Simulation summary

Task: estimate the DFT-HSE06 result for the (100) surface of VPt2Pd6 (space group Fmmm) (3.8 Å film) (remark: doubtful).
Answer: electronic density of states near the Fermi level (within about 0.2 eV) 0.321 states/eV per atom

Task: estimate the LAK result for Pt4RhPdTa6 (space group I4/mmm, #139).
Answer: electronic density of states near the Fermi level (within about 0.4 eV) 0.554 states/eV per atom